{"compound": "intermediate in the aqueous cleavage of the Si-C bond of Si(OH)3-CH2Cl (a cluster model of a low-k film, as made or after a plasma) by water", "system": "3 further explicit waters, in pure water, associative path; at this point: adduct", "method": "ωB97M-V/SMD//B3LYP-D4", "Si-C Wiberg bond order (bond to the leaving group)": 0.72, "intrinsic atomic orbital charge on the central Si [e]": 1.79, "intrinsic atomic orbital charge on the leaving C [e]": -0.69}
{"compound": "an O vacancy near the interface of amorphous ZrO2 on amorphous SiO2", "system": "0.3 Å into the amorphous ZrO2 from interface 1, total charge 0, reaction: the O vacancy + H2 → 2 H on its cations", "method": "HSE06", "remark": "one path at one site in one model; the H2 is bound to the site; not checked against measurements", "energy of the transition state relative to the neutral site alone and H2 in the gas [eV]": 0.70, "energy of the final state relative to the neutral site alone and H2 in the gas [eV]": -0.61}
{"compound": "gas-phase reaction Ta(iPr)Cl4 → TaHCl4 + propene", "method": "transition-state theory on r²SCAN-D4//PBE0-D3(BJ)", "remark": "not checked against measurements; the saddle lies below the separated products", "log10 of the high-pressure rate constant in s⁻¹ (200 °C)": 1.4, "log10 of the high-pressure rate constant in s⁻¹ (300 °C)": 3.4, "log10 of the high-pressure rate constant in s⁻¹ (400 °C)": 4.8}
{"compound": "gas-phase reaction between MoO₂Br₂ and H₂ yielding the addition product Mo(OH)₂Br₂", "method": "transition-state theory with Eckart tunneling on ωB97M-V//ωB97X-D3(BJ)", "remark": "not checked against measurements; needs a change of spin, so may be far slower; may be far slower at low pressure; a path in another spin may be far faster", "log10 of the reaction probability per collision (100 °C, singlet path, high-pressure limit)": -31.4, "log10 of the reaction probability per collision (200 °C, singlet path, high-pressure limit)": -26.7, "log10 of the reaction probability per collision (300 °C, singlet path, high-pressure limit)": -23.0, "log10 of the reaction probability per collision (400 °C, singlet path, high-pressure limit)": -20.2}
{"compound": "monoclinic hafnium(IV) oxide", "system": "Cᵢ, charge +3, spin 1/2, about C1 symmetry, nucleus: O with 1 C at 1.35 Å and 3 Hf at 2.23 to 2.41 Å, 1.35 Å from the atom with the most spin", "method": "HSE06", "remark": "this charge is never the stable one", "principal ¹⁷O hyperfine value (smallest in size) [MHz]": -7.75, "principal ¹⁷O hyperfine value (middle in size) [MHz]": -8.85, "principal ¹⁷O hyperfine value (largest in size) [MHz]": -58.7, "core-polarization part of the isotropic ¹⁷O hyperfine coupling [MHz]": 12.0}
{"compound": "TiC (B1) Σ3(221̄)/(001)[11̄0] ATGB", "method": "RPBE", "remark": "not checked against measurements", "work of separation [J/m²]": 2.73}
{"compound": "P4mm KNbO₃(001) ferroelectric capacitor with MoO₂-terminated SrMoO₃(001) top and bottom electrodes in short circuit", "system": "film: 17 cation layers, termination: KO, electrodes: SrMoO₃ (cubic perovskite) strained to the film, model: abrupt single-domain", "method": "HSE06 band edges on the r²SCAN+rVV10 line-up", "remark": "this method missed its lab check; sensitive to the k-mesh; carriers spilled into the film in r2SCAN+rVV10, so barriers and fields reflect a pinned band edge, not the interface", "electron barrier (interface that the polarization points away from) [eV]": 0.26, "electron barrier (interface that the polarization points toward) [eV]": -0.22, "hole barrier (interface that the polarization points away from) [eV]": 2.65, "hole barrier (interface that the polarization points toward) [eV]": 3.12}
{"compound": "V_O filled by two H in amorphous In-Ga-Zn-O, In:Ga:Zn = 5:1:6", "system": "EF at the CBM, chemical potentials referenced to ½O₂ and ½H₂", "method": "DD-PBE0", "remark": "a learned potential made the glass; not checked against measurements", "standard deviation over sites of the formation energy (charge +2) [eV]": 0.54}
{"compound": "cubic perovskite SrNbO3", "space_group": "Pm-3m", "system": "r2SCAN structure", "method": "r²SCAN + Boltzmann transport with a constant relaxation time", "remark": "this method missed its lab check on Hall coefficients for a constant mean free path", "ordinary weak-field Hall coefficient at 295 K (negative if electron-like) [×10⁻¹⁰ m³/C]": -3.03}
{"compound": "a-Ga₂O₃", "system": "O atom (neighbours Ga at 1.76 Å (which has 4 O), Ga at 1.84 Å (4 O), Ga at 2.31 Å (5 O); 2.77 Å from the defect) at an O vacancy (charge +2; the missing O was bonded to 3 Ga; nearest metals Ga at 2.1 Å, Ga at 2.4 Å, Ga at 3.0 Å, Ga at 3.2 Å and Ga at 3.5 Å)", "method": "LAK on r²SCAN geometries", "remark": "such values missed their lab check; a learned potential made the glass; the structure isn't a minimum in HSE06; includes a lasting rearrangement of the glass", "quadrupole coupling C_Q of ¹⁷O [MHz]": -4.38, "field-gradient asymmetry η": 0.86}
{"compound": "CsCl-type PdBe", "method": "TASK", "remark": "not checked against measurements; the lattice has imaginary phonons at 295 K in one or more functionals", "product ρλ of resistivity and mean free path (constant mean free path) [×10⁻¹⁶ Ω m²]": 7.64}
{"compound": "amorphous Si₃N₄ film surface with NH₂ and NH site densities of 4.3 and 4.3 nm⁻², respectively", "system": "reaction [CH3O3S]* + Hf(NMe2)4 → NMe2* + [CH3O3S]Hf(NMe2)3 (Hf(NMe2)4 = tetrakis(dimethylamido)hafnium) at a full inhibitor layer of methanesulfonic acid (bound by MeSO3H + NH2* → CH3SO3* + NH3; 3.4 per nm²), 10 Pa gas pressure, 1.16 nm² cell", "method": "transition-state theory on optB88-vdW//r²SCAN+rVV10", "remark": "not checked against measurements; a higher saddle may lie on the way; an unconfirmed saddle; its edge-sharing tetrahedra may be unusually reactive; one patch of a glass that a learned potential made; the slab has a lower form; with estimated vibrations", "log10 of the net rate per site in s⁻¹, ignoring competing reactions (150 °C)": -39.1, "log10 of the net rate per site in s⁻¹, ignoring competing reactions (250 °C)": -32.9, "log10 of the net rate per site in s⁻¹, ignoring competing reactions (350 °C)": -28.7}
{"compound": "Ta (elemental tantalum)", "space_group": "#229", "system": "Mn on Ta's site at the 1/2⟨111⟩ screw dislocation, b = 1/2⟨111⟩, line direction ⟨111⟩, defect spacing of 8.5 Å along the line", "method": "PBEsol", "distance from Mn to its nearest atom (in the bulk) [Å]": 2.74, "Löwdin charge of Mn (in the bulk) [e]": 0.34}
{"compound": "single Se atom adsorbed on a suspended 2H-WSe₂ monolayer", "method": "rev-vdW-DF2", "most stable charge with Fermi level in mid gap [e]": 0.00}
{"compound": "2×1-reconstructed Si(100) slab with both atoms of every dimer singly H-terminated", "system": "C atom (in C10H10Ni; bonded to H, 2 C and Ni; one of 8 alike) of reacted NiCp2 (inserted into a surface Si-Si bond), surface concentration Γ = 0.85 nm⁻²", "method": "PBEsol ΔSCF on r²SCAN+rVV10 geometries", "remark": "not checked against measurements; other products may be lower", "core-level C 1s binding-energy shift (relative to C bonded to 4 H in gaseous CH4) [eV]": -1.55}
{"compound": "4H-carborundum", "space_group": "#186", "system": "Cl_C, C_h site, net magnetic moment 1 μB when the charge is +2 and 0 μB when it is +1", "method": "DD-r²SCAN", "remark": "the spin is unsure; other motions may carry the capture; such barriers missed their lab check, and real ones can be far lower", "Marcus capture barrier (electron capture at charge +2) [eV]": 0.27}
{"compound": "dissociative electron ionisation of isolated RuCl(CO)₄ (products: RuCl(CO)₃, CO⁺, 2 e⁻)", "method": "B2GP-PLYP-D3(BJ)//ωB97X-D3(BJ)", "remark": "not checked against measurements", "thermochemical threshold energy at 0 K [eV]": 15.20}
{"compound": "amorphous In-Ga oxide (In:Ga = 3:1)", "system": "O atom (bonded to 2 In and 2 Ga; 3.83 Å from the defect) at interstitial H (charge -1; as H on metal; nearest metals In at 1.8 Å, In at 2.2 Å, In at 2.5 Å, In at 3.0 Å and In at 3.1 Å)", "method": "r2SCAN", "remark": "such values missed their lab check; a learned potential made the glass; usually not the lowest form at this charge; the sign means little, as η is near 1", "quadrupole coupling C_Q of ¹⁷O [MHz]": -3.06, "field-gradient asymmetry η": 0.94}
{"compound": "SiCl3CH3 adsorbed on Cu(111)", "method": "rev-vdW-DF2", "zero-point energy change on adsorption [eV]": 0.01, "net Bader charge on the adsorbate [e]": -0.04, "work function change on adsorption (one adsorbate per 0.9 nm²) [eV]": -0.30, "highest harmonic wavenumber of the adsorbate [cm-1]": 3038}
{"compound": "amorphous InGaZnO4", "system": "Ga atom (bonded to 4 O; 3.07 Å from the defect) at interstitial H (charge -1; as H on metal; nearest metals Ga at 1.7 Å, Zn at 1.7 Å, Zn at 2.8 Å, Ga at 3.1 Å and Zn at 3.2 Å)", "method": "r2SCAN", "remark": "such values missed their lab check; a learned potential made the glass; usually not the lowest form at this charge", "quadrupole coupling C_Q of ⁷¹Ga [MHz]": 18.1, "field-gradient asymmetry η": 0.62}
{"compound": "a-In₂O₃", "system": "O atom (bonded to 4 In; to 3 In without the defect; 2.86 Å from the defect) at interstitial H (charge -1; as H on metal; nearest metals In at 1.9 Å, In at 2.0 Å, In at 2.8 Å, In at 2.8 Å and In at 3.3 Å)", "method": "r2SCAN", "remark": "not checked against measurements; a learned potential made the glass; usually not the lowest form at this charge; without the cell's charged background, about 0.2 eV higher per unit of positive charge; with the core hole its sign may differ", "initial-state O 1s binding-energy shift (relative to its element's mean in the defect-free film) [eV]": -0.33, "initial-state O 1s binding-energy shift (relative to the same atom without the defect) [eV]": -0.09}
{"compound": "planar-constrained hexagonal h-AlN with 8.33% of the cations replaced by Mg and 8.33% by Ti", "system": "fully relaxed, single Al₄₀Mg₄Ti₄N₄₈ SQS", "method": "LDA", "remark": "not checked against measurements", "lattice constant a [Å]": 3.310, "lattice constant c [Å]": 4.128}
{"compound": "F on O's site in amorphous In-Ga-Zn oxide (In:Ga:Zn = 2:1:2)", "system": "at an O site originally bonded to Ga at 1.94 Å, Zn at 1.98 Å, Zn at 1.99 Å, In at 2.22 Å, Fermi level at the conduction band minimum, against ½F2 and ½O2", "method": "r2SCAN", "remark": "a learned potential made the glass; not checked against measurements; one site in one model", "formation energy (charge +1) [eV]": -0.97}
{"compound": "one W atom on free-standing monolayer h-BN with a divacancy", "system": "where it lands", "method": "r²SCAN+rVV10", "Bader charge of W [e]": 1.20, "Hirshfeld moment of W [μB]": 1.64, "net spin moment [μB]": 2, "shortest W-N distance [Å]": 1.95, "shortest W-B distance [Å]": 2.12}
{"compound": "alpha-quartz SiO2", "space_group": "P3221", "system": "B on Si's site next to P on Si's site, charge +1, spin 1/2, about C1 symmetry, nucleus: O with 1 B at 1.46 Å and 1 Si at 1.67 Å, 2.17 Å from the atom with the most spin", "method": "r²SCAN on HSE06 geometries", "quadrupole coupling eQVzz/h of ¹⁷O [MHz]": 7.06, "net spin on the atom (in its Voronoi cell) [electrons]": 0.400}
{"compound": "Heusler Ni₂ZrGa", "space_group": "#225", "system": "geometry optimized at the r²SCAN level", "method": "r²SCAN + Boltzmann transport with a constant mean free path", "remark": "this method missed its lab check; the lattice has imaginary phonons at 295 K in one or more functionals; the mean Hall coefficient's sign depends on the scattering that is assumed; the bands' parts of the mean Hall coefficient nearly cancel, so unequal scattering could change even its sign", "ordinary weak-field Hall coefficient at 295 K (negative if electron-like) [×10⁻¹⁰ m³/C]": -0.128}
{"compound": "gas-phase reaction between MoO₂Br₂ and Si₂H₆ yielding the addition product Mo(SiH₃O)₂Br₂", "method": "PBE0-D3(BJ)//ωB97X-D3(BJ)", "remark": "not checked against measurements", "reaction enthalpy at 298 K [kJ/mol]": -163.2}
{"compound": "gaseous FeF", "system": "name: iron monofluoride", "method": "ωB97M-V//ωB97X-D3(BJ)", "remark": "a ground state's spin is unsure", "change in the cation's energy on relaxing from the neutral's geometry [eV]": -0.11, "change in the anion's energy on relaxing from the neutral's geometry [eV]": -0.03}
{"compound": "gas-phase reaction Hf(CH3O)(MeCp)2(CH3) + SiH3NHSiH3 → Hf(N(SiH3)2)(CH3O)(MeCp)2 + CH4", "system": "second reactant: a molecular model of an imide bridge; surface modeled: silicon nitride", "method": "ωB97X-D3(BJ)", "activation entropy at 298 K and 1 bar (from separated reactants, singlet path) [J/(mol K)]": -242.1, "zero-point contribution to the activation enthalpy (from separated reactants, singlet path) [kJ/mol]": 5.0}
{"compound": "initially bare Si0.5Ge0.5(100), with buckled dimers (p(2×2)), after adsorbing 3.3 HCl per nm²", "system": "removal of one surface atom as GeH(g), periodic surface cell, 1.23 nm² in area", "method": "RPBE//r²SCAN+rVV10", "remark": "not checked against measurements; an upper bound; one random arrangement of the alloy", "removal energy (at the easiest site found, with any ligands taken from the surface) [eV]": 4.71}
{"compound": "insertion reaction TaF₅ + SiCl₂ → Ta(SiCl₂F)F₄ in the gas phase", "method": "PBE0-D3(BJ)//ωB97X-D3(BJ)", "remark": "the same calculation in ωB97M-V missed its lab check on transition metals' reaction enthalpies", "reaction enthalpy at 298 K [kJ/mol]": -110.6}
{"compound": "gaseous Zn(SMe)", "system": "name: (methanethiolato)zinc", "method": "binary-encounter-Bethe (BEB) theory on Hartree-Fock orbitals with an ωB97M-V threshold", "remark": "not checked against measurements", "electron-impact ionization rate coefficient (Maxwellian electrons, kT = 2 eV) [m³/s]": 7.5e-16, "electron-impact ionization rate coefficient (Maxwellian electrons, kT = 3 eV) [m³/s]": 4.4e-15, "electron-impact ionization rate coefficient (Maxwellian electrons, kT = 5 eV) [m³/s]": 2.1e-14, "electron-impact ionization rate coefficient (Maxwellian electrons, kT = 10 eV) [m³/s]": 8.8e-14}